Calculated properties

Compound, Space group, Case, Functional, Remark, Result
hexagonal carborundum, #186, "phosphorus on the silicon sublattice at the Si core of a basal 30° Shockley partial, 4H polytype, Burgers vector 1/3⟨1-100⟩, line along ⟨11-20⟩, glide plane (0001), core structure: glide set, with its core atoms paired along the line, one defect per 12.3 Å of line", HSE06 on r2SCAN geometries, the same calculation in r2SCAN missed its lab check in Si, "dislocation binding energy for a Fermi level 0.72 eV above the valence band maximum, positive if attractive 0.73 eV; dislocation binding energy for a Fermi level 2.96 eV above the valence band maximum, positive if attractive 0.73 eV"
cubic gallium monoarsenide, #216, "Zn_i at the As-terminated core of the 30° Shockley partial, Burgers vector 1/6⟨112⟩, line along ⟨110⟩, glide plane (111), core structure: glide set, with its core atoms paired along the line, one defect per 16.0 Å of line", HSE06 on r2SCAN geometries, the same calculation in r2SCAN missed its lab check in Si, "binding energy to the dislocation (positive = attractive) for a mid-gap Fermi level, charge state 0 at the core and +2 in the bulk 2.07 eV; binding energy to the dislocation in charge state 0 (positive = attractive) 2.27 eV"
cubic wolfram, #229, "O interstitial at the 1/2⟨111⟩ screw dislocation, dislocation with b = 1/2⟨111⟩ lying along ⟨111⟩, defect–image distance 8.2 Å along the line", DFT (PBEsol), the same calculation in r2SCAN missed its lab check, "defect–dislocation interaction energy, with attraction counted as positive 1.84 eV"
cubic elemental silicon, #227, "O on an interstitial site at the 90° Lomer dislocation, Burgers vector 1/2⟨110⟩, line along ⟨110⟩, glide plane (001), core structure: 5/7 ring, one defect per 15.4 Å of line", DFT (r2SCAN), this method missed its lab check; the crystal between the cell's cores is strongly sheared, "dislocation binding energy for a Fermi level 0.21 eV above the valence band maximum, positive if attractive 1.50 eV; dislocation binding energy for a Fermi level 0.54 eV above the valence band maximum, positive if attractive 1.50 eV"
cubic metallic rhodium, #225, "Ta solute substituting for Rh at the 60° dislocation with Burgers vector 1/2⟨110⟩, dislocation with b = 1/2⟨110⟩ lying along ⟨110⟩ in the (111) slip plane, defect–image distance 8.0 Å along the line", r2SCAN on PBEsol geometries, this method missed its lab check in other metals, "defect–dislocation interaction energy, with attraction counted as positive 0.42 eV"
ZnO, P63mc, "N on O's site at the threading screw (c-type) dislocation, Burgers vector [0001], line along [0001], lowest core structure found, one defect per 10.4 Å of line", DFT (r2SCAN), this method missed its lab check in Si, "binding energy to the dislocation (positive = attractive) for a mid-gap Fermi level, charge state +2 at the core and 0 in the bulk 0.99 eV; binding energy to the dislocation in charge state +1 (positive = attractive) 1.74 eV; binding energy to the dislocation in charge state 0 (positive = attractive) 0.75 eV; binding energy to the dislocation in charge state -1 (positive = attractive) 0.57 eV"
cubic aluminium, #225, "Sn solute substituting for Al at the edge dislocation with Burgers vector 1/2⟨110⟩, dislocation with b = 1/2⟨110⟩ lying along ⟨112⟩ in the (111) slip plane, defect–image distance 9.8 Å along the line", r2SCAN on PBEsol geometries, this method missed its lab check, "defect–dislocation interaction energy, with attraction counted as positive 0.52 eV"
Cu, Fm-3m, "Sb on Cu's site at the 1/2⟨110⟩ 60° dislocation, Burgers vector 1/2⟨110⟩, line along ⟨110⟩, glide plane (111), one defect per 7.6 Å of line", DFT (PBEsol), the same calculation in r2SCAN missed its lab check, "defect–dislocation interaction energy, with attraction counted as positive 0.49 eV"